{"formula": "Mo(NtBu)2(NMe2)2 adsorbed on bare Ru(0001)", "case": "molecular adsorption, coverage 0.63 nm⁻²", "xc": "rev-vdW-DF2", "remark": "the same calculation in r2SCAN+rVV10 missed its lab check; partly dissociated, with a bond stretched by over 18%", "ΔE_ads (negative means binding) [eV]": -3.71}
{"formula": "atomic F adsorbed on amorphous Al2O3 with 7.2 F per nm²", "case": "adsorbate loading of 0.90 per nm²", "xc": "HSE06-D3//r2SCAN+rVV10", "remark": "not checked against measurements; one small patch, and a learned potential made the glass; the surface is metastable, as it has a lower form; a bond of the surface opens", "ΔE_ads (negative means binding) [eV]": -2.26, "adsorption energy per half F2 molecule consumed, free F2 as reference [eV]": -1.48}
{"formula": "MeSO3H adsorbed on Si(100)-(2×1), with one H on each dimer atom", "case": "coverage 0.85 per nm², intact", "xc": "ωB97M-V//r2SCAN+rVV10", "remark": "not checked against measurements", "ΔE_ads (negative means binding) [eV]": -0.49}
{"formula": "AlHMe2 adsorbed on bare Ge(100), with buckled dimers (p(2×2))", "case": "molecular adsorption, coverage 0.78 nm⁻²", "xc": "r2SCAN+rVV10", "remark": "this method missed its lab check; counts from the monomer, though the vapour can be largely dimers; at best metastable, as a reacted form is lower in r2SCAN+rVV10", "ΔE_ads (negative means binding) [eV]": -1.04}
{"formula": "Sn(NMe2)4 adsorbed on α-cristobalite SiO2(101) with 4.9 Si-CH3 per nm²", "case": "molecular adsorption, coverage 0.61 nm⁻²", "xc": "r2SCAN+rVV10", "remark": "not checked against measurements; at best metastable, as a reacted form is lower in r2SCAN+rVV10", "ΔE_ads (negative means binding) [eV]": -0.58}
{"formula": "Mo((CH3)3CN)2(N(CH3)2)2 adsorbed on Mo(110) precovered with 4.6 O per nm²", "case": "cell cross-section 1.75 nm^2", "xc": "rev-vdW-DF2", "remark": "this method missed its lab check on clean surfaces", "binding energy to the surface (negative if bound) [eV]": -4.09, "change in E_ads with respect to the pristine surface (positive = less strongly bound) [eV]": 0.59}
{"formula": "octafluorocyclobutane adsorbed on a free monolayer of MoS2, with one top S in 16 missing", "case": "molecular adsorption, coverage 0.72 nm⁻²", "xc": "RPBE-D3//r2SCAN+rVV10", "remark": "not checked against measurements", "ΔE_ads (negative means binding) [eV]": -0.27}
{"formula": "H2S/hydroxylated m-HfO2(001), bridging OH density 7.6 nm⁻²", "case": "molecular adsorption, coverage 0.95 nm⁻²", "xc": "RPA@PBEsol//r2SCAN+rVV10", "remark": "not checked against measurements", "ΔE_ads (negative means binding) [eV]": -0.50}
{"formula": "SF6 at the β-Si3N4(0001) surface with F and NH densities of 6.0 and 6.0 per nm²", "case": "molecular adsorption, coverage 0.67 nm⁻²", "xc": "RPBE-D3//r2SCAN+rVV10", "remark": "not checked against measurements", "ΔE_ads (negative means binding) [eV]": -0.21}
{"formula": "H2Se precursor or gas species adsorbed on hydroxylated anatase TiO2(001), terminal OH site density 4.7/nm²", "case": "molecular adsorption, coverage 0.78 nm⁻²", "xc": "RPBE-D3//r2SCAN+rVV10", "remark": "not checked against measurements; the real surface's reconstruction is left out", "ΔE_ads (negative means binding) [eV]": -0.42}
{"formula": "SiI4 adsorbed on Si-terminated CoSi2(111)", "xc": "r2SCAN+rVV10//rev-vdW-DF2", "remark": "the same calculation in rev-vdW-DF2 missed its lab check", "binding energy to the surface (negative if bound) [eV]": -0.72, "formation energy w.r.t. HI(g) + SiH4(g) + H2(g) [eV]": -3.47}